Crystal; Space group; Functional; Magnitude of the spin contribution to the cobalt magnetic moment in the presence of SOC [Bohr magnetons]
monoclinic PdCoTa; No. 12; r²SCAN; 1.54